- free pair of neutral fluorine and magnesium atoms, state: lowest found, energy reference: free atoms: scalar-relativistic LDA (remark: not checked against measurements) interaction energy (1.5 Å apart) -4.399 eV
- gas-phase dissociative ionization e⁻ + SnMe2Br2 → SnMe2Br⁺ + Br + 2 e⁻: r²SCAN-D4//ωB97X-D3(BJ) (remark: not checked against measurements) thermochemical threshold energy at 0 K 10.42 eV
- wurtzite GaN with Zn on 6.25% of the cation sites and Mo on 2.08% of the cation sites, stress-free, one quasi-random Ga44Zn3MoN48 cell, uniform polarization reversal through the layered hexagonal structure: DFT-PBEsol (remark: not checked against measurements) switching barrier 407.4 meV per formula unit, energy of the reversed state relative to the start, with the dopants left in place -3.4 meV per formula unit, spontaneous polarization (half the charge switched along c) 133.0 μC/cm²
- bare Si(100), with buckled dimers (p(2×2)): HSE06//r²SCAN+rVV10 (remark: a thin slab's edges, which may be those of its other face) valence band maximum relative to the vacuum level -5.49 eV, conduction band minimum relative to the vacuum level -4.79 eV
- Ni2HfSb [P6_3/mmc, No. 194], r2SCAN-optimized geometry: r²SCAN with spin–orbit coupling + Boltzmann transport with a constant mean free path (remark: the same calculation in r2SCAN missed its lab check; so anisotropic that a polycrystal's value can lie far from the mean) apparent carrier density from the size of the mean Hall coefficient at 295 K 2.00 ×10²² cm⁻³, Hall mobility at 295 K per nm of mean free path 1.99 cm²/(V s)
- aqueous oxidation of the Si-Si bond of SiH(OSiH3)(SiH3)-SiH3 (a cluster model of silicon's native oxide) by peracetic acid, with 3 extra water molecules treated explicitly, 1 mol L⁻¹ etchant, oxidation via a multistep mechanism: LC-ωPBE-D3(BJ)/SMD//B3LYP-D4 (remark: this method missed its lab check) Gibbs energy barrier at 25 °C (largest rise from the reactants or any minimum reached first) 105.0 kJ/mol, log10 of the Eyring rate per bond in s⁻¹ (25 °C, 1 mol/L of etchant) -5.6
- gaseous SiHBrI, name: bromoiodosilyl radical: PBE0-D3(BJ)//ωB97X-D3(BJ) adiabatic ionization energy 7.58 eV
- freestanding (010)-oriented brookite (Pbca) TiO2 film 5 cation layers thick, indices defined for lattice constants 9.2, 5.4, 5.1 Å, nothing adsorbed: r²SCAN+rVV10 (remark: not checked against measurements; these methods wrongly put other TiO2 phases below rutile) energy relative to the bulk rutile (P42/mnm) phase 359.1 meV per cation, energy of the crystal that it was cut from relative to the bulk rutile (P42/mnm) phase -15.8 meV per cation
- bare m-HfO2(001) surface, C atom (bonded to 2 C and O) of intact adsorbed acetylacetone (enol), 0.95 nm⁻² coverage: PBEsol ΔSCF on r²SCAN+rVV10 geometries (remark: not checked against measurements; the surface is metastable, as it has a lower form; at best metastable, as a reacted form is lower; a bond of the surface opens) core-level C 1s binding-energy shift (relative to C bonded to O and 2 C in gaseous Hacac, 1.31, 1.38 and 1.49 Å from its heavy neighbours) -1.00 eV
- amorphous phase of In-Ga-Zn-O with 1:1:2 cation stoichiometry, O atom (bonded to 2 In and 1 Zn; 3.00 Å from the defect) at an O vacancy holding one H (charge -1; as H on metal; the missing O was bonded to 1 In and 2 Zn; nearest metals Zn at 1.6 Å, Zn at 1.9 Å, In at 2.0 Å, Zn at 3.0 Å and Zn at 3.1 Å): LAK on r²SCAN geometries (remark: such values missed their lab check; a learned potential made the glass; it may ionize in a larger cell; metals trap two of the electrons, and in HSE06 such forms are almost never as stable as charge +1) quadrupole coupling C_Q of ¹⁷O 4.53 MHz
- Ru(0001), with a full layer of H in fcc hollows, reaction SiMe3(NMe2) → SiMe3* + NMe2* (SiMe3(NMe2) = (dimethylamino)trimethylsilane), 1.01 nm² cell, gas at 10 Pa: transition-state theory on rev-vdW-DF2//r²SCAN+rVV10 (remark: this method missed its lab check on sticking probabilities; another reaction may be faster; with estimated vibrations) log10 of the rate constant of the reaction from the adsorbed state in s⁻¹ (250 °C) -9.9
- an isolated pair of neutral P and Pb atoms, lowest electronic state found: scalar-relativistic r²SCAN highest occupied orbital energy (0.7 Å apart) -3.64 eV, highest occupied orbital energy (0.8 Å apart) -3.17 eV, highest occupied orbital energy (0.9 Å apart) -3.33 eV, highest occupied orbital energy (1 Å apart) -3.59 eV, highest occupied orbital energy (1.1 Å apart) -3.82 eV, highest occupied orbital energy (1.2 Å apart) -4.06 eV
- Al2O3 (amorphous, initially bare) after HCl adsorption to a surface coverage of 5.4 per square nanometer, 1.11 nm² surface cell: r²SCAN+rVV10 (remark: a rebuilt layer, which a real surface needn't reach; one patch of a glass that a learned potential made) highest occupied level of the slab's upper half (relative to vacuum) -7.97 eV, lowest unoccupied level of the slab's upper half (relative to vacuum) -4.08 eV
- polar orthorhombic (Pca21) Hf0.5Zr0.5O2 with Ca on 3.12% of the cation sites and compensating vacancies on 1.56% of the O sites, Zr16Hf15CaO63 SQS (one configuration), (111) film strained biaxially by -3%, collective polarization reversal with role reversal of polar and spacer layers: r²SCAN+rVV10 volume per cation site (at the transition state) 33.08 Å³, calculated band gap (at the transition state) 4.09 eV
- β-Si3N4 [P6_3/m, No. 176], substitutional As impurity at the N site (AsN), charge -3, spin 1/2, on the N site with 3 Si at a mean 1.74 Å, about C1 symmetry, nucleus: As with 2 Si at 2.28 to 2.33 Å, part of the defect and with the most spin: DD-PBE0 on HSE06 geometries (remark: this charge is never the stable one; the isotropic part lacks core polarization) isotropic ⁷⁵As hyperfine coupling a -51.3 MHz, axial ⁷⁵As hyperfine coupling b (A∥ = a + 2b) 101 MHz
- initially bare RuAl(110), after adsorbing 1.0 H per nm², removal of one surface atom as Ru(g), 1.00 nm² cell: rev-vdW-DF2//r²SCAN+rVV10 (remark: not checked against measurements; an upper bound; r2SCAN+rVV10's magnetism here may be an artefact) removal energy (at the easiest site found, with any ligands taken from the surface) 7.62 eV